DFT results

With r2SCAN + SOC, we obtain for MnNi2Ge3 (space group Cmmm) a magnetocrystalline anisotropy K of 0.042 MJ/m³ and a magnetic anisotropy energy (MAE) of 0.023 meV per magnetic atom.
With r2SCAN shifted to the HSE06 gap, we obtain for Na3Ir2O6 (space group R-3) a linear absorption coefficient (direct transitions, 589 nm) of 34 per μm.
Calculations on cubic Cu3TaSe4(110) on top of palmierite-type Ba3V2O8(01-12) with r2SCAN+rVV10 yield a W_sep of 0.80 J/m² and an interface dipole of 2.54 eV.
With r2SCAN, we obtain for Cu2CdGeTeS3 (space group Cm) a √⟨u²⟩ per Cartesian component for Cu at 298 K of 0.132 Å, a √⟨u²⟩ per Cartesian component for Cd at 298 K of 0.125 Å, a √⟨u²⟩ per Cartesian component for Ge at 298 K of 0.091 Å, a √⟨u²⟩ per Cartesian component for Te at 298 K of 0.102 Å and a √⟨u²⟩ per Cartesian component for S at 298 K of 0.100 Å.
With HSE06 + SOC, we obtain for Hf2Pt2GaSb (space group I-42d) a Seebeck tensor component Saa at 600 K without doping of -26 μV/K.
Calculations on amorphous (Bi2O3)0.45(La2O3)0.217(HfO2)0.333 with r2SCAN (remark: a learned potential made the glass) yield a low-frequency dielectric constant of 23.743.
Calculations on RbZn2F6 (space group P-31m) with HSE06 yield a calculated energy gap of 0.53 eV.
Calculations on Pr3Pt2 (space group R-3) with r2SCAN yield a Vzz(Pt) of -18.2 ×10²¹ V/m² and an asymmetry parameter of the electric field gradient at Pt of 0.27.
Calculations on lanthanum-site copper in amorphous La40O60 (at.%) (site-mean value, Fermi energy at the valence band edge, chemical potentials from face-centered cubic copper and double hexagonal close-packed lanthanum) with r2SCAN (remark: the same calculation in HSE06 failed its lab check; a learned potential made the glass) yield an E_form for charge state -1 of 8.29 eV and an E_form for charge state -2 of 9.75 eV.
With r2SCAN+rVV10, we obtain for NiPtTe3 (space group R-3m) a Vzz(Pt) of 9.75 ×10²¹ V/m² and an asymmetry parameter of the electric field gradient at Pt of 0.00.
With r2SCAN + SOC, we obtain for MgReF6 (space group R-3) a magnetocrystalline anisotropy K of -2.81 MJ/m³ and a magnetic anisotropy energy (MAE) of -1.8 meV per magnetic atom.
Calculations on NbVAs2 (space group Pnma) with r2SCAN + SOC yield a magnetocrystalline anisotropy K of 0.24 MJ/m³ and a magnetic anisotropy energy (MAE) of 0.098 meV per magnetic atom.
Calculations on electrons in the conduction band of Bi2Sn3Se6 (space group R-3m) with r2SCAN + SOC (remark: The undoped crystal's own electrons and holes change the coefficient by 10 μV/K or more up to 10²⁰ per cm³ at 300 K, up to 10²⁰ at 600 K and up to 10²⁰ at 900 K, and the second set's often at heavier doping and lower temperature too. Those values, of which some even have their sign reversed, hang on the overlap, and on giving electrons and holes the same relaxation time. r2SCAN can close a real gap. HSE06 gives these bands a gap of 0.06 eV) yield a 900 K Seebeck coefficient when doped to 1e+20 carriers per cubic centimeter of 23 μV/K.
With HSE06, we obtain for I-42d ZnSnAs2(100) on F-43m AlAs(100), fit 2 (remark: not checked against measurements) a VBO (ZnSnAs2 relative to AlAs) of 0.58 eV.
With r2SCAN + SOC, we obtain for La4Se7S (space group P1) (remark: The undoped crystal's own electrons and holes change the coefficient by 10 μV/K or more up to 10¹⁹ per cm³ at 600 K and up to 10¹⁹ at 900 K, and the second set's often at heavier doping and lower temperature too. Those values hang on the gap, and on giving electrons and holes the same relaxation time. r2SCAN usually makes a gap too narrow) an intrinsic thermopower along the second most conductive direction at 300 K of 113 μV/K.
With r2SCAN, we obtain for CsTeF6 (space group R-3m) a conduction-band effective mass parallel to the ab plane of 8.1 m_0 and an electron effective mass along [001] of 4.3 m_0.
Calculations on CaYPdAu (space group Amm2) with r2SCAN yield a magnitude of the Au quadrupole coupling constant of 166 MHz and a highest Au NQR frequency of 83.8 MHz.
With r2SCAN, we obtain for Sr2PtZn3Al4 (space group P-4m2) an elastic stiffness constant C44 of 23.4 GPa.
With r2SCAN, we obtain for V2O5 (space group Cc) (at 300 kelvin) an upper cut-off frequency enclosing 50% of the integrated spectral thermal conductivity κ(ω) of 57 cm-1 and an upper cut-off frequency enclosing 90% of the integrated spectral thermal conductivity κ(ω) of 278 cm-1.
With HSE06 + SOC, we obtain for K2PtTe2 (space group Immm) a Seebeck tensor component Saa at 600 K without doping of -879 μV/K, a Seebeck tensor component Saa at 900 K without doping of -554 μV/K, an intrinsic Seebeck coefficient along the b axis at 600 K of 104 μV/K, an intrinsic Seebeck coefficient along the b axis at 900 K of -46 μV/K, an undoped c-axis Seebeck coefficient at 600 K of -49 μV/K and an undoped c-axis Seebeck coefficient at 900 K of 309 μV/K.
With r2SCAN, we obtain for C14 Laves phase SmRe2 an energy above the hull (EAH) of 0.0 meV/atom and a SOC-corrected formation energy of -0.112 eV/atom.
With r2SCAN+U, we obtain for RbEuSb (space group P4/nmm) a Weiss temperature of -11 K.
With r2SCAN, we obtain for EuOs4B4 (space group P42/n) a Vzz(Os) of 21.0 ×10²¹ V/m² and an asymmetry parameter of the electric field gradient at Os of 0.62.
Calculations on oxygen-site fluorine next to an oxygen vacancy defect in rhombohedral LaAlO3 (space group R-3c) with HSE06 (remark: shallow levels aren't counted) yield a highest stable charge state of 3 e and a min. stable charge state of 1 e.
Calculations on BaHgP2O7 (space group P-1) with r2SCAN yield a magnitude of the Hg quadrupole coupling constant of 270 MHz and a highest Hg NQR frequency of 147 MHz.
With r2SCAN, we obtain for La5Ga2Bi2 (space group Cmce) a TC of 80 K, a molecular-field ordering temperature of 92 K, a Weiss temperature of 92 K and an energy span of the magnon dispersion of 57 meV.
Calculations on a fluorine-on-nitrogen antisite in PNF2 (space group Cmc21) (growth conditions giving the lowest defect formation energy) with r2SCAN+rVV10 with HSE06 band edges (remark: further charges may be stable) yield a formation energy with the Fermi level at midgap of 1.31 eV.
With r2SCAN, we obtain for Sr2Ir(OH)8 (space group P21/c) a magnitude of the Ir quadrupole coupling constant of 674 MHz and a highest Ir NQR frequency of 368 MHz.
Calculations on interstitial Sc in Y3ScO6 (space group R-3) with HSE06 yield a transition level ε(+3/+2) measured from the VBM of 4.28 eV and a transition level ε(+3/+2) measured down from the CBM of 1.91 eV.
Calculations on Nb4AuSnC2 (space group P-6m2) with r2SCAN yield a Vzz(Au) of -35.4 ×10²¹ V/m², an asymmetry parameter of the electric field gradient at Au of 0.00, a magnitude of the Au quadrupole coupling constant of 468 MHz and a highest Au NQR frequency of 234 MHz.
Calculations on Ce2Co15Ga2 (space group R-3m) with r2SCAN + SOC yield a magnetocrystalline anisotropy K of 0.40 MJ/m³, a magnetic anisotropy energy (MAE) of 0.036 meV per magnetic atom, a magnetic anisotropy field HK of 0.96 T, a hardness parameter κ of 0.68 and a theoretical maximum energy product of 218 kJ/m³.
Calculations on electrons in the conduction band of Ba2Sn (space group Pnma) with HSE06 + SOC yield a (S²σ/τ)_max at T = 600 K of 12 ×10¹⁰ W/(m K² s) and a (S²σ/τ)_max at T = 900 K of 21 ×10¹⁰ W/(m K² s).